RPBE gives Nb diffusion along the (10-12)[1-210] symmetric tilt grain boundary in hcp Ru (remark: the same calculation in r2SCAN missed its lab check) a segregation energy from the Ru lattice interior, most stable bulk site as reference (negative = stable segregation) of -0.53 eV.